[r2SCAN with HSE06 band edges] Y4C7 (P21/c), Y vacancy, site 4e at 0.05 0.16 0.16, in the growth that favours it most (remark: further charges may be stable): defect formation energy at the valence band maximum (q = -2) = 5.77 eV, defect formation energy at the valence band maximum (q = -3) = 6.24 eV
[r2SCAN with HSE06 band edges] Li2HfO3 (C2/c), V_Hf: PL FWHM (300 K, electron capture, initial charge -3) = 0.81 eV
[r2SCAN with HSE06 band edges] alpha-Si3N4 (P31c), Si vacancy, site 6c at 0.08 0.51 0 (remark: further charges may be stable): charge-state transition level (3+/2+) referenced to the VBM = 0.71 eV, charge-state transition level (3+/2+) under the CBM = 5.42 eV, charge-state transition level (2+/0) referenced to the VBM = 1.18 eV, charge-state transition level (2+/0) under the CBM = 4.96 eV, charge-state transition level (0/-) referenced to the VBM = 1.50 eV, charge-state transition level (0/-) under the CBM = 4.63 eV
[r²SCAN] LaCrGe3 (P63/mmc), (0001) surface, ending in half a plane of Cr over LaGe3 and Cr: mean in-plane tensile surface stress = -0.3 N/m
[r²SCAN] TiTaN2(001) (P4/mmm), TiN termination above TaN and, on the other side, TaN termination above TiN: average surface energy of the two slab faces = 1.48 J/m2, azimuthally averaged mean surface stress (tensile > 0) = 5.9 N/m
[r2SCAN+rVV10 with HSE06 band edges] YMgAlSe4 (Imma), V_Al, under the most favorable growth conditions for the defect (remark: further charges may be stable): defect formation energy at the valence band maximum (q = +3) = 1.30 eV, defect formation energy at the valence band maximum (q = +2) = 1.37 eV, defect formation energy at the valence band maximum (q = +1) = 1.71 eV, defect formation energy at the valence band maximum (q = -1) = 3.90 eV, defect formation energy at the valence band maximum (q = -2) = 4.62 eV, defect formation energy at the valence band maximum (q = -3) = 5.25 eV
[HSE] C (Fd-3m), (Mg_C–S_C) defect complex (remark: another spin is within 0.1 eV): total spin moment for q = +2 = 0 μB
[r2SCAN with HSE06 band edges] Ba2B4Se13 (P21/c), V_B, Wyck. 4e, frac. coords [0.48, 0.73, 0.4] (remark: further charges may be stable): charge-state transition level (+/0) referenced to the VBM = 0.70 eV, charge-state transition level (+/0) under the CBM = 1.55 eV, charge-state transition level (0/-) referenced to the VBM = 1.06 eV, charge-state transition level (0/-) under the CBM = 1.19 eV, charge-state transition level (-/2-) referenced to the VBM = 1.72 eV, charge-state transition level (-/2-) under the CBM = 0.53 eV
[r²SCAN] tetragonal GeP (I4mm), (100) surface, ending in GeP over GeP: outward displacement of the outermost P atoms relative to the slab centre = 0.04 Å, outward displacement of the outermost Ge atoms relative to the slab centre = 0.20 Å
[HSE] CdS0.886Se0.114 (P63mc), substitutionally disordered alloy: calculated bandgap = 2.13 eV
[r²SCAN] beta-AgCuPO4(001), Ag termination above O: surface formation energy = 0.58 J/m2
[r²SCAN] TiTaGaC(10-11) (P63mc), a half layer of C termination above Ga and Ti: work function = 4.30 eV
[r²SCAN] K2Cu(CO3)2 (Fdd2), (010) surface, ending in O over O, half a plane of C and KO, from the bulk band edges: E_vac − E_VBM = 6.06 eV
[r2SCAN+rVV10 with HSE06 band edges] Ba2SrAs4 (Fdd2), N_As, crystallographic site 16b, atomic coordinates (0.09, 0.33, 1.0): no. of unpaired electrons for defect charge +1 = 1, no. of unpaired electrons for defect charge 0 = 0.00
[r2SCAN+rVV10] C8H12Cu2O8P2 (P21/c), (011) surface, ending in half a plane of H over 3 H, from the bulk band edges: E_vac − E_VBM = 6.05 eV
[r²SCAN] LaCrSe3 (Pnma), (101) surface, ending in Se over La: surface formation energy = 0.65 J/m2
[HSE] norsethite BaMg(CO3)2 (R-3c), vanadium incorporated on the Mg sublattice: charge-state transition level (-/3-) referenced to the VBM = 6.24 eV, charge-state transition level (-/3-) under the CBM = 0.03 eV
[DD-RSH-CAM] TiS3 (P21/m), F_S, Wyck. 2e, frac. coords [0.74, 0.25, 0.45] (remark: further charges may be stable): charge-state transition level (+/0) referenced to the VBM = 1.09 eV, charge-state transition level (+/0) under the CBM = 0.09 eV
[r2SCAN with HSE06 band edges] 2H-CuScO2 (P63/mmc), Cl on O's site (remark: further charges may be stable): zero-phonon energy for hole capture at a centre of charge -1 = 2.60 eV, E_rel (h⁺ capture at q = -1) = 0.83 eV, average phonon energy for hole capture in charge state -1 = 47 meV, classical activation barrier to radiationless hole capture at a centre of charge -1 = 0.94 eV, emission peak energy for radiative hole capture in charge state -1 = 1.77 eV, free-to-bound emission linewidth at 300 K (hole capture in charge state -1) = 0.55 eV
[r2SCAN+rVV10 with HSE06 band edges] Mg2BrCl3 (R-3m), Cl_Br, under the most favorable growth conditions for the defect: defect formation energy at mid-gap = 0.01 eV
[r²SCAN] Zr2N(110) (P42/mnm), Zr termination above Zr2N2: work function = 3.32 eV
[r2SCAN+rVV10] CuGeS3 (P21/m): bulk interlayer spacing = 4.61 Å, shortest interatomic distance between layers = 3.07 Å
[r²SCAN] Ag2Zn0.5Fe0.5SiS4 (Pc), substitutionally disordered alloy: mean magnitude of ms(Fe) inside atomic spheres = 3.26 μB
[r2SCAN with HSE06 band edges] brannerite-type MgV2O6, Dy_Mg (remark: further charges may be stable): zero-phonon energy for hole capture at a centre of charge 0 = 3.12 eV, E_rel (h⁺ capture at q = 0) = 0.50 eV, average phonon energy for hole capture in charge state 0 = 85 meV, classical activation barrier to radiationless hole capture at a centre of charge 0 = 3.41 eV, emission peak energy for radiative hole capture in charge state 0 = 2.62 eV, free-to-bound emission linewidth at 300 K (hole capture in charge state 0) = 0.50 eV